DFT results

compound & space group & system & method & ionization energy [eV] & observed \\
\hline
YAlO$_3$ & R-3c & (11-20)-oriented surface, 5.3 Å thick & r²SCAN & 6.62 & - \\
alpha-Bi$_2$Te$_3$ & - & 2D sheet, 1 layer thick & rev-vdW-DF2 & 5.59 & Bi2Te3 (R-3m): ionisation energy = 5.3 eV (photoemission threshold) \\